{"formula": "SnSi5C6", "sg": "C222", "xc": "DFT (r2SCAN)", "formation energy [eV/atom]": -0.12}
{"formula": "CsScSeTe", "sg": "R3m", "xc": "DFT (r2SCAN)", "calculated band gap [eV]": 1.18}
{"formula": "Ga3PNSb", "sg": "Cm", "xc": "AM05", "density of states within about 0.4 eV of the Fermi level [states/eV per atom]": 0.161}
{"formula": "Al7P5As2", "sg": "R3m", "xc": "DFT (LDA)", "hole mass (harmonic mean over directions) [m_e]": 0.387}
{"formula": "BaPtInSn2", "sg": "Imm2", "case": "+1.6% biaxial strain in (001), no Poisson relaxation", "xc": "DFT (r2SCAN)", "mean distance to the nearest neighbour [Å]": 2.875, "shortest distance from In to its first shell of neighbours [Å]": 2.745, "longest distance from In to its first shell of neighbours [Å]": 2.745}
{"formula": "Hf2Nb2N3", "sg": "Imm2", "xc": "DFT (r2SCAN)", "formation energy [eV/atom]": -1.39}
{"formula": "ZrRhBi", "sg": "F-43m", "case": "at the lattice parameters of ZrRhSb", "xc": "GW (G₀W₀@PBEsol)", "calculated smallest direct gap [eV]": 1.762}
{"formula": "LaPd2Ga", "sg": "R-3m", "xc": "DFT-PBEsol", "remark": "without LO-TO splitting", "highest zone-center phonon frequency [cm-1]": 197}
{"formula": "BaAgGaGe2", "sg": "I-4m2", "xc": "PET-MAD-S 1.6 (machine-learned potential)", "lowest optical phonon at the zone centre (negative if imaginary) [cm⁻¹]": 25.27}
{"formula": "HfRhPdCu", "sg": "Pmmm", "xc": "DFT-PBEsol", "remark": "without LO-TO splitting", "highest zone-center phonon frequency [cm-1]": 218}
{"formula": "W2CrSe4Te2", "sg": "P3m1", "case": "-3.6% uniaxial strain along [0001], other dimensions held", "xc": "rVV10", "remark": "not the ground state; doubtful; without LO-TO splitting", "highest zone-center phonon frequency [cm-1]": 330}
{"formula": "ordered Ba0.5Sr0.5Cu2O2", "sg": "I-4m2", "xc": "PET-OMAD-S (machine-learned potential)", "shear modulus (Hill average) [GPa]": 24.50, "Young's modulus (Hill average) [GPa]": 66.30, "highest zone-centre vibration of the computed cell [cm⁻¹]": 596.2, "energy of mixing from BaCu2O2 and SrCu2O2 in the I41/amd structure [meV/atom]": 7.660, "Poisson's ratio (Hill average)": 0.353, "longitudinal speed of sound in a polycrystal [km/s]": 4.270}
{"formula": "CdPtSn2O6", "sg": "Cmmm", "xc": "DFT (r2SCAN)", "lattice constant a [Å]": 7.491, "lattice constant b [Å]": 10.35, "lattice constant c [Å]": 3.247, "density [g/cm³]": 8.453, "mean distance to the nearest neighbour [Å]": 2.066, "shortest distance from Sn to its first shell of neighbours [Å]": 2.074}
{"formula": "ordered Ge0.5Si2Sn0.5C2", "sg": "I-4", "xc": "DFT-PBEsol", "bulk modulus [GPa]": 163}
{"formula": "ordered Al0.75In0.25P0.25As0.25Sb0.5", "sg": "Cm", "xc": "MACE-MPA-0 (machine-learned potential)", "shear modulus (Hill average) [GPa]": 24.63, "Young's modulus (Hill average) [GPa]": 64.60, "highest zone-centre vibration of the computed cell [cm⁻¹]": 353.1, "energy of mixing from In4PAsSb2 and Al4PAsSb2 in the Cm structure [meV/atom]": 30.09, "Poisson's ratio (Hill average)": 0.311, "Vickers hardness (empirical estimate) [GPa]": 3.719}
{"formula": "SnB2TiO6", "sg": "R-3", "xc": "HISS", "volume [Å³/atom]": 11.1}
{"formula": "ordered Cs0.5K0.5Se0.5S0.5", "sg": "P3m1", "xc": "r²SCAN50", "calculated smallest direct gap [eV]": 4.818}
{"formula": "zirconium chloride", "sg": "I-42m", "xc": "HSE06+D3", "calculated band gap [eV]": 5.82}
{"formula": "Ga2AlBAs4", "sg": "I-42m", "xc": "PBEsol+D3", "calculated smallest direct gap [eV]": 1.165}
{"formula": "LaRhAs", "sg": "I4_1md", "case": "ε_biax = -2.25% in the (001) plane", "xc": "DFT-PBEsol", "remark": "without LO-TO splitting", "highest zone-center phonon frequency [cm-1]": 252}
{"formula": "ZnVGe", "sg": "P4/nmm", "xc": "SevenNet-l3i5 (machine-learned potential)", "shear modulus (Hill average) [GPa]": 27.61, "Young's modulus (Hill average) [GPa]": 76.79, "elastic constant C11 [GPa]": 141.5, "elastic constant C12 [GPa]": 97.56, "elastic constant C13 [GPa]": 89.84, "elastic constant C33 [GPa]": 232.9}
{"formula": "sulfuryl azide fluoride", "sg": "Cc", "xc": "HSE06+D3(BJ)", "calculated band gap [eV]": 6.31}
{"formula": "La2RhCuC", "sg": "P4/mmm", "xc": "PET-MAD-S 1.6 (machine-learned potential)", "bulk modulus [GPa]": 100}
{"formula": "ordered Ga0.4Al0.6As0.6Sb0.4", "sg": "Imm2", "case": "ε_biax = -1.5% in the (001) plane", "xc": "DFT-PBEsol", "volume [Å³/atom]": 24.8}
{"formula": "ordered InP0.75Sb0.25", "sg": "Amm2", "case": "ε_biax = +1.5% in the (100) plane", "xc": "PET-MAD-S 1.6 (machine-learned potential)", "lowest optical phonon at the zone centre (negative if imaginary) [cm⁻¹]": 41.13}
{"formula": "ordered In0.5Ga0.5As0.25Sb0.75", "sg": "Pmm2", "case": "ε_biax = -2% in the (100) plane", "xc": "r²SCANh", "calculated smallest direct gap [eV]": 0.409}
{"formula": "Ca3CdO4", "sg": "Cmmm", "xc": "LC-ωPBE", "calculated band gap [eV]": 9.59}
{"formula": "Cs3RbPd2Te2Se2", "sg": "P1", "xc": "DFT (r2SCAN)", "remark": "doubtful: the k-mesh, or the interpolation on it, may be too coarse", "static dielectric constant": 9.8}
{"formula": "TiFeCoGa", "sg": "F-43m", "xc": "SevenNet-0 (machine-learned potential)", "lowest optical phonon at the zone centre (negative if imaginary) [cm⁻¹]": 120.8}
{"formula": "Bi2S2Se", "sg": "R-3m", "case": "-0.8% uniaxial strain along [1-100]", "xc": "PET-OMat-S+D3(BJ) (machine-learned potential)", "remark": "without LO-TO splitting", "highest zone-center phonon frequency [cm-1]": 260}
{"formula": "GaAl7N4P4", "sg": "R3m", "xc": "PET-OMAD-S (machine-learned potential)", "lowest optical phonon at the zone centre (negative if imaginary) [cm⁻¹]": 43.88}
{"formula": "Au2AgPd2Sn", "sg": "P-4m2", "xc": "DFT-PBEsol", "remark": "without LO-TO splitting", "highest zone-center phonon frequency [cm-1]": 196}